GaRhMoO6 (P42nm) / r²SCAN / effective mass of electrons in the (001) plane: 1.3 mₑ / electron mass parallel to the c-axis: 1.4 mₑ
As2BaO8V (C2/m, monoclinic) / r2SCAN+U / effective electron mass in the a direction: 5.2 mₑ / b-axis electron effective mass: 9.1 mₑ / conduction-band effective mass normal to the (001) plane: 48 mₑ